DFT results

| crystal | case | theory | remark | transition level above valence band of GaN (+1/-1) [eV] |
|---|---|---|---|---|
| complex of one nitrogen vacancy and 2 fluorine atoms near the interface of SiO2 on GaN(1-100) | 0.5 Å from interface 1 on the GaN side | HISS | one site in one model; its depth differs with its charge; the same calculation in HSE06 missed its lab check | 3.33 |